Computed values

Within SevenNet-0 (machine-learned potential), Mg2SnSiP4 [I-4] is found to have a lowest optical phonon frequency at Γ (imaginary shown as negative) of 107.2 cm^-1.